Within RPBE on rescaled PBEsol geometries, the solute In on the (0001) surface of Ru (P63/mmc) (unreconstructed, with the B step (close-packed, with a triangular microfacet), on the vicinal (01-19) surface with terraces 10.5 Å wide on average, between A and B steps in turn, one In per 8.1 Å of step) (remark: not checked against measurements) is found to have a binding energy to the step (from its best terrace site to its best step site, positive if it gathers at steps) of 0.22 eV, a change in the step energy per length (on moving the In from the terrace to the step) of -27 meV/Å, a log10 of the ratio of its best step site's occupancy to its best terrace site's (dilute Boltzmann estimate at 25 °C) of 3.7, a log10 of the ratio of its best step site's occupancy to its best terrace site's (dilute Boltzmann estimate at 200 °C) of 2.4 and a log10 of the ratio of its best step site's occupancy to its best terrace site's (dilute Boltzmann estimate at 400 °C) of 1.7. Within r2SCAN+rVV10 on rescaled PBEsol geometries, the W impurity on the (111) surface of Cu (No. 225) (unreconstructed vicinal (557), step type: A (close-packed, square microfacet), terrace width: 12.4 Å, coverage: 1 W/7.6 Å of step) (remark: not checked against measurements) is found to have a binding energy to the step (from its best terrace site to its best step site, positive if it gathers at steps) of 0.28 eV, a change in the step energy per length (on moving the W from the terrace to the step) of -37 meV/Å, a log10 of the ratio of its best step site's occupancy to its best terrace site's (dilute Boltzmann estimate at 25 °C) of 4.8, a log10 of the ratio of its best step site's occupancy to its best terrace site's (dilute Boltzmann estimate at 200 °C) of 3.0 and a log10 of the ratio of its best step site's occupancy to its best terrace site's (dilute Boltzmann estimate at 400 °C) of 2.1.